Task: estimate the r2SCAN meta-GGA result for an O atom (bonded to 1 In and 3 Zn; 2.67 Å from the defect) at an O vacancy (charge +2; the missing O was bonded to 3 In and 1 Zn; nearest metals In at 2.4 Å, In at 2.6 Å, Zn at 2.8 Å, In at 3.2 Å and Zn at 3.3 Å) in reduced-density amorphous InGaZnO4 (ρ = 5.24 g cm⁻³) (remark: not checked against measurements; a learned potential made the glass; includes a lasting rearrangement of the glass; without the cell's charged background, about 0.2 eV higher per unit of positive charge; with the core hole its sign may differ).
Answer: initial-state contribution to the O 1s binding energy shift from the average over O atoms in the defect-free film 0.35 eV and initial-state O 1s core-level binding energy shift relative to the same atom in the defect-free structure 0.36 eV